DFT results

## Cl atom transfer from adsorbed NbCl3 to the Si-terminated NbSi2(10-12) surface, leaving NbCl2*
harmonic transition-state theory on rev-vdW-DF2 results
remark: this method missed its lab check on barriers; the surface itself rearranges
log10(k_1/s⁻¹), forward step, T = 200 °C: 8.0
log10(k_1/s⁻¹), forward step, T = 300 °C: 8.9
log10(k_1/s⁻¹), forward step, T = 400 °C: 9.5
common logarithm of the rate constant of the back reaction in s⁻¹ per site, at 300 °C and unit coverages: 8.5

## alpha-quartz O2Si, Hg substitutional on Si (Hg_Si), spin-polarized, total moment 0 μB at charge state 0 and 1 μB at charge state -1, not the lowest-energy structure but a metastable one at charge state 0
DD-r2SCAN results
remark: a lower electronic state was found; such values missed their lab check
vertical PL energy, conduction band electron captured by the defect at q = 0: 5.12 eV
optical ionization energy (vertical) for electron detrapping from charge -1: 9.34 eV
E_em for hole capture at q = -1 (vertical, if radiative): 1.24 eV
vertical optical transition energy for hole ionization at q = 0: 5.46 eV

## Mn substituting for one Ru atom at a depth of 2.1 Å in Ru(0001)
r2SCAN+rVV10 on rescaled rev-vdW-DF2 geometries results
remark: the same calculation in rev-vdW-DF2 missed its lab check on pure metals
substitution energy relative to an isolated Mn atom and bulk Ru: -3.58 eV
ΔE_seg (this site minus the equivalent site at 4.2 Å depth): -0.19 eV

## CrP2 (space group C2/m), r2SCAN-relaxed structure, b < c < a
r2SCAN meta-GGA results
average Fermi velocity: 3.59 ×10⁵ m/s

## TS1 for Y–O cleavage by HF in the Y2O3 cluster model Y(OH)F(H2O)-OY(OH)2(H2O) in aqueous solution, 3 further explicit waters, etchant at 1 mol/L, a path on which the metal first binds the new group; at this point: Y-F forms
B3LYP-D4/C-PCM results
Y-O bond distance (bond to the leaving group): 2.268 Å
imaginary frequency magnitude: 102 1/cm
r(Y–F, forming): 3.028 Å
forming bond–leaving group bond angle: 74 deg

## SiMe3F adsorbed on Si(100)-(2×1), with one H on each dimer atom, molecular adsorbate, areal density 0.85 nm⁻²
RPBE-D3//r2SCAN+rVV10 results
remark: not checked against measurements
E_slab+ads − E_slab − E_ads,free: -0.31 eV

## (2×1)-reconstructed Si0.5Ge0.5(100) with each dimer atom capped by a single H, Ge atom (in Cl3Ge; bonded to 3 Cl, and to Ge of the surface) of reacted GeCl4 (split into Cl3Ge (on Ge) and Cl (on Si)), adsorption density 0.82 nm⁻²
PBEsol ΔSCF on r2SCAN+rVV10 geometries results
remark: its lab check passed, but had no case like this; one random arrangement of the alloy; a 3p hole stands in for the 3d one; other products may be lower
Ge 3d5/2 BE (vs. E_vac of the adsorbate-free surface, one-point calibration to experiment): 35.75 eV
Ge 3d5/2 binding energy shift relative to the substrate peak: 2.06 eV

## Pca2_1 HfO2 (111) slab in vacuum (5 cation layers), top and bottom surfaces each with 2 NH replacing oxygen per 45 Å² cell, polar direction c
r2SCAN+rVV10 results
remark: not checked against measurements
mean bond length of N bound to 4 cations (inside the film): 2.12 Å
mean Bader charge of N bound to 4 cations (inside the film): -1.68 e

## L12 Al3Zr(111) roughened by 0.5 monolayer of its own atoms on random lattice sites, mean value from 2 model surfaces, 116 Å² per periodic surface cell
PBEsol + Boltzmann transport results
remark: the same calculation in r2SCAN missed its lab check on pure metals; a wider cell would probably scatter more
surface diffuseness 1 − p (0 = fully specular): 0.619
one surface's contribution to (ρ − ρ_0)d in a thick film: 10.66 μΩ cm nm

## gas-phase ion-pair formation e⁻ + AlH2(hmds) → AlH(hmds)⁺ (rearranged) + H⁻ + e⁻, hmds: bis(trimethylsilyl)amido
B2GP-PLYP-D3(BJ)//ωB97X-D3(BJ) results
remark: not checked against measurements
E_th (thermochemical, 0 K): 8.63 eV

## gas-phase dissociation Rh(EtCp)2⁺ → Rh(EtCp)⁺ + EtCp
ωB97M-V//ωB97X-D3(BJ) results
remark: not checked against measurements
0 K dissociation energy: 5.46 eV

## θ-Al2O3 (space group C2/m), F substitutional on O complexed with the H interstitial (F_O–H_i), most stable geometry for each charge state
HSE06 hybrid DFT results
remark: a charge isn't stable at this strain; not checked against measurements
defect level E(0/-2) − E_v, hydrostatic strain with ΔV/V₀ = +1.5%: 6.499 eV